DFT results

At the r²SCAN level, RbLiWO4 [Cc] shows a cohesive energy with spin-orbit coupling of 5.44 eV/atom.
According to r²SCAN, La2Au3Ge [Fmmm] has an electrons per atom (filled shells, Ge 4s) of 1.5, a band centre from the Fermi level (filled shells, Ge 4s) of -8.45 eV, an electrons per atom (filled shells, Ge 4p) of 3.2 and a band centre from the Fermi level (filled shells, Ge 4p) of -2.33 eV.
At the r²SCAN level, RbK3Zn2Pb2 [Pm] shows a nearest neighbours (Zn–Pb) of 2.66 Å, a nearest neighbours (K–Pb) of 3.72 Å, a nearest neighbours (K–K) of 3.77 Å and a nearest neighbours (Rb–K) of 3.78 Å.
At the r²SCAN level, SrAu3Ga [P63/mmc] shows a unscreened plasma energy of free electrons of 4.65 eV, a lowest plasmon of 10.99 eV, a plasmonic quality −ε1/ε2 at 633 nm of 0.36, a sunlight absorbed by an opaque piece of 34 %, a daylight through a 10 nm film of 24 % and a width of hyperbolic range of 0.00 eV.
At the r2SCAN+U level, FrTi3F9 [C2/m] shows a plasma frequency of 1.16 eV, a rms Fermi velocity of 1.88 ×10⁵ m/s, a resistivity times mean free path of 71.3 ×10⁻¹⁶ Ω m², a lowest plasma frequency of 0.31 eV, a highest plasma frequency of 1.86 eV and a resistivity times mean free path along best axis of 29.4 ×10⁻¹⁶ Ω m².
At the r²SCAN level, Pd2HfAl [P63/mmc] shows a volume of 16.8 Å³/atom.
According to r²SCAN, Ca3YHf2As6 [C2/m] has a resistivity times mean free path along worst axis of 65.1 ×10⁻¹⁶ Ω m².
At the r²SCAN level, CaMgPd2 [P4/mmm] shows a plasma frequency of 5.90 eV, a rms Fermi velocity of 7.91 ×10⁵ m/s, a resistivity times mean free path of 12.0 ×10⁻¹⁶ Ω m², a lowest plasma frequency of 5.53 eV, a highest plasma frequency of 6.07 eV and a resistivity times mean free path along best axis of 10.9 ×10⁻¹⁶ Ω m².
According to r²SCAN, monoclinic CoGe [C2/m] has a nearest neighbours (Co–Ge) of 2.35 Å.
At the r²SCAN level, Sr2ScPd4Sb3 [P-4m2] shows an absorption of a small sphere in water (400 to 700 nm) of 21 μm²/μm³ and an absorption of a small sphere in water (700 to 1350 nm) of 8.6 μm²/μm³.
At the r2SCAN+rVV10 shifted to the HSE06 gap level, Fr2NiVS4 [Fddd] shows a refractive index at 589 nm (along a) of 2.61, a refractive index at 589 nm (along b) of 2.19 and a refractive index at 589 nm (along c) of 2.26.
According to r²SCAN, BiAlSbO6 [P-31c] has a states at the Fermi level of 0.24 per eV per atom.
According to r2SCAN+rVV10, Ge2S3 [Pnma] has a bulk over shear modulus of 1.61, a longitudinal sound speed of 3.74 km/s, a transverse sound speed of 2.18 km/s, a mean sound speed of 2.42 km/s, a Debye temperature of 262 K and a minimum lattice thermal conductivity of 0.60 W/(m K).
According to HSE, LiNiPtO4 [Imma] has a sizes of the largest moments within atomic spheres (Ni) of 0.94 μB.
According to r²SCAN, Mg6Pd5Sn [Immm] has a states at the Fermi level per eV per atom of its element (Pd 4d) of 0.17, a states at the Fermi level per eV per atom of its element (Sn 5s) of 0.070 and a states at the Fermi level per eV per atom of its element (Sn 5p) of 0.63.
At the r2SCAN+U level, Fe11TiO16 [Pnnm] shows a magnetisation of 0.39 T.